Calculated properties

r2SCAN molecular dynamics run on bare Pt(111) slab, one impact of a neutral 6.8 eV Xe atom, incident angle 45° (0° = normal), undeflected path 0.70 Å from one Pt and 1.57 Å from a second, both in the top layer, sample at 0 K, depths referenced to the topmost host atom, negative outward (remark: one trajectory, not a mean) finished: kinetic energy of the slab (at 1.3 fs) = 0.00 eV, kinetic energy of the slab (at 24 fs) = 0.00 eV, kinetic energy of the slab (at 44.4 fs) = 0.00 eV, kinetic energy of the slab (at 64.9 fs) = 0.00 eV, kinetic energy of the slab (at 85.8 fs) = 0.02 eV, kinetic energy of the slab (at 108.1 fs) = 0.13 eV